Computed values

| compound | system | functional | remark | result |
|---|---|---|---|---|
| LaPd$_{3}$(110) [Pm$\bar{3}$m]/TaIrTe$_{4}$(001) [Pmn2$_{1}$] junction | - | r2SCAN+rVV10 | - | work of separation per unit area 1.46 J/m2; smallest cross-interface atomic separation 2.52 Å; ΔΦ (LaPd$_{3}$ relative to TaIrTe$_{4}$) -0.29 eV |
| Li interstitial at the interface between the Ge layer and the underlying Si$_{0.25}$Ge$_{0.75}$(001) | 1.59 x 10^14 cm^-2 | HSE06 | the alloy is an ordered stand-in | E$_{rel}$ of an interstitial in the Si$_{0.25}$Ge$_{0.75}$ interior vs. the main interface site -0.05 eV; energy of an interstitial at the interface relative to the main interface site 0.00 eV; interstitial energy in the germanium interior with respect to the main interface site 0.03 eV |
| PtTe(0001) [R$\bar{3}$m] on top of CaPdF$_{6}$(01$\bar{1}$2) [R$\bar{3}$] | - | r2SCAN+rVV10 with HSE06 band edges | this method failed a lab check: a barrier's change between two metals on one substrate | Schottky barrier height for electrons 0.68 eV; Schottky barrier height for holes 3.75 eV |
| P-3m1 La2O3(0001) on Fm-3m Al(100) | - | r2SCAN+rVV10 | this method missed its lab check | out-of-plane static ε$_{r}$ of the film 25.3 |
| P63/mmc SrCuAs(10-10) on Fddd BaAu2P4(001) | - | r2SCAN+rVV10 | - | smallest cross-interface atomic separation 2.19 Å |
| V3Ru on amorphous HfO2 | - | r2SCAN with HSE06 band edges | a learned potential made the glass; doubtful | Schottky barrier height for holes 4.099 eV |
| Co$_{3}$Fe on a ZrO$_{2}$ substrate | - | r2SCAN | a learned potential made the glass; this method failed a lab check: effective work function on HfO₂ | EWF 4.287 eV |
| crystalline V3MoN4 on amorphous Al2O3 with 2 O/nm² between them | - | r2SCAN | a learned potential made the glass | workfunction of the detached gate metal 4.738 eV; unrelaxed W$_{ad}$ 2.258 J/m2 |
| Al$_{0.25}$Ga$_{0.75}$As$_{0.5}$Sb$_{0.5}$/Al$_{0.6875}$Ga$_{0.3125}$As$_{0.8125}$Sb$_{0.1875}$ heterojunction, (110) orientation, at the in-plane lattice constant of In$_{0.875}$Ga$_{0.125}$P | - | HSE06 with spin–orbit coupling | - | conduction band discontinuity ΔE$_{c}$ (positive if higher in Al$_{0.6875}$Ga$_{0.3125}$As$_{0.8125}$Sb$_{0.1875}$) 0.106 eV; valence band discontinuity ΔE$_{v}$ (positive if higher in Al$_{0.25}$Ga$_{0.75}$As$_{0.5}$Sb$_{0.5}$) 0.465 eV; calculated band gap E$_{g}$ of Al$_{0.25}$Ga$_{0.75}$As$_{0.5}$Sb$_{0.5}$ 1.092 eV; calculated band gap E$_{g}$ of Al$_{0.6875}$Ga$_{0.3125}$As$_{0.8125}$Sb$_{0.1875}$ 1.664 eV |
| MgF$_{2}$(110) [P4$_{2}$/mnm]/4H SiC(10$\bar{1}$0) heterostructure | - | r2SCAN+rVV10 with HSE06 band edges | - | valence band discontinuity ΔE$_{v}$ (positive if higher in MgF$_{2}$) -5.57 eV; conduction band discontinuity ΔE$_{c}$ (positive if higher in MgF$_{2}$) 0.92 eV |
| largely disordered MgV on a HfO$_{2}$ substrate | - | r2SCAN | a learned potential made the glass; this method failed its lab check | EWF 3.406 eV |
| RhIn/AlGaN$_{2}$(10$\bar{1}$0) Schottky junction | - | r2SCAN | - | interfacial energy σ 1.82 J/m2 |
| crystalline Pt on an Al$_{2}$O$_{3}$ substrate, with 4.5 interfacial O atoms per nm² | - | r2SCAN | a learned potential made the glass; this method failed its lab check | EWF 6.622 eV |
| TiW(100) [Fd$\bar{3}$m] [bcc (100)] on top of ScN(100) [Fm$\bar{3}$m] | - | r2SCAN+rVV10 with HSE06 band edges | this method failed a lab check: a barrier's change between two metals on one substrate | Schottky barrier height for electrons 0.02 eV; Schottky barrier height for holes 0.90 eV |
| NaCl(100) [Fm$\bar{3}$m]/AlAs(100) [F$\bar{4}$3m] junction | - | r2SCAN+rVV10 | - | work of separation per unit area 0.47 J/m2; smallest cross-interface atomic separation 2.82 Å; interface dipole potential step ΔV -2.38 eV |
| film of W(110) on SrVO$_{3}$(110) (cubic perovskite structure) | - | r2SCAN+rVV10 | - | interface separation energy 2.28 J/m2; metal–substrate work of adhesion W$_{a}$ (not exceeding 2σ_metal) 2.28 J/m2; contact angle 115 °; film–substrate separation 1.39 Å |